Computed values

SrCu2Sb2(100) slab (P4/nmm, #129), 9.2 Å film
functional: PET-OMat-S (machine-learned potential)
γ_surf: 0.5 J/m²

Cu2O (dicopper oxide) (Pn-3m, #224), (111) slab, 7.4 Å film
functional: PBEsol+D3
γ_surf: 1.4 J/m²

MgO (magnesia) (Fm-3m, #225), (110) slab, 10.5 Å film
functional: GGA-PBE
γ_surf: 2.1 J/m²
lab value: MgO (Fm-3m): surface energy = 1.2 J/m² (298 K)

ZrO2 (P42/nmc), (100) surface, 9.0 Å film
functional: DFT-LDA
remark: doubtful: it includes the strain energy of another functional's geometry
γ_surf: 1.7 J/m²
lab value: ZrO2 (tetragonal, P42/nmc): mean surface energy = 0.9 J/m² (nanostructure, surface enthalpy, nanocrystalline samples, area from XRD crystallite size, oxide melt solution calorimetry)